## Mn2RuPd (Fm-3m)
DFT (r2SCAN) results
largest atomic moment: 3.85 μB
magnetisation: 0.00 T
size of the spin polarisation at Fermi level: 0.0 %
lead of parallel spins over the best other order: -50.5 meV per magnetic atom

## Pt2ZrIn (P6_3/mmc, no. 194)
DFT (r2SCAN) results
density: 13.21 g/cm³
energy above competing phases: 10 meV/atom
cohesive energy: 5.82 eV/atom
states at Fermi level: 0.52 per eV per atom

## Mn2NiGe2 (Pmma, no. 51)
DFT (r2SCAN) results
largest atomic moment: 3.64 μB
magnetisation: 1.09 T
size of the spin polarisation at Fermi level: 21 %
lead of parallel spins over the best other order: 6 meV per magnetic atom

## Rb3AuSe2 (Ibam)
DFT-PBE results
formation energy: -0.90 eV/atom

## Na3Cd2IrO6 (C2/m, no. 12)
DFT (r2SCAN) results
formation energy: -1.38 eV/atom

## Ca2La2N3I (R-3m, no. 166), spin polarization neglected
hybrid DFT (HSE06) results
volume: 20.5 Å³/atom

## Ag2Se (Cmcm)
DFT (r2SCAN) results
density: 8.48 g/cm³
energy above competing phases: 51 meV/atom
cohesive energy: 2.84 eV/atom
states at Fermi level: 0.10 per eV per atom
lab value: Ag2Se (P212121): cohesive energy 2.91 eV per atom (heats of formation); Ag2Se (α, orthorhombic, P212121): density 8.25 g/cm³ (pycnometric)

## Sr2NiH4 (P2_13, no. 198)
DFT (r2SCAN) results
electronic permittivity by r2SCAN: 5.75

## Pt5SbTe4 (R3m, no. 160)
DFT (r2SCAN) results
volume: 23.3 Å³/atom

## Al2SiO5 (P21/m)
DFT (r2SCAN) results
shear modulus: 72.4 GPa
Young's modulus: 184 GPa
lab value: Al2SiO5 (sillimanite, Pnma): shear modulus 91.5 GPa (single crystal, 298 K, isotropic average), Young's modulus 235.9 GPa

## NASICON-type MnTi4(PO4)6
r²SCAN+U results
remark: the magnetic order is undecided
largest atomic moment: 4.37 μB
magnetisation: 0.13 T
lead of parallel spins over the best other order: 0.0 meV per magnetic atom

## SrGaSnH (P3m1, no. 156)
r²SCANh results
calculated band gap: 1.10 eV

## Mn8Co3Ni3Cu2 (Pm-3m, no. 221)
DFT (r2SCAN) results
calculated band gap: 0.00 eV

## LuCo4As2 (P4_2/mnm, no. 136)
DFT (r2SCAN) results
formation energy: -0.44 eV/atom

## Cu4AsTe3 (Fmm2, no. 42)
DFT-PBEsol results
calculated band gap: 0.00 eV

## RbZnSb2 (P4/nmm, no. 129)
r²SCAN+rVV10 results
calculated band gap: 0.00 eV

## LaYNiMnO6 (R3, no. 146)
DFT (r2SCAN) results
volume: 11.2 Å³/atom

## orthorhombic perovskite iron titanium trioxide
r²SCAN+U results
density: 4.99 g/cm³
lab value: FeTiO3 (ilmenite, R-3): density 4.7 g/cm³ (specific gravity)

## BiCdS2Cl (Pnma, no. 62), gap: own, wavelength: 494, thickness: 500
r²SCAN+rVV10 with independent particles and r²SCAN+rVV10's gap, at long wavelengths results
long-wave refractive index by independent particles: 2.84
long-wave birefringence by independent particles: 0.243

## FeCo2Ir2 (R3m, no. 160)
DFT (r2SCAN) results
formation energy: 0.03 eV/atom

## LaCo2Ge2 (I4/mmm, no. 139)
DFT (r2SCAN) results
volume: 17.3 Å³/atom

## Ba3Mn2O5(OH)2 (C2, no. 5)
r²SCAN+rVV10 results
calculated least direct gap: 0.67 eV

## Li2VO2 (P-3m1, no. 164)
hybrid DFT (HSE06) results
magnetic moment: 0.00 μB/atom

## UNb4N5 (P6_3/mmc, no. 194)
DFT (r2SCAN) results
formation energy: -1.34 eV/atom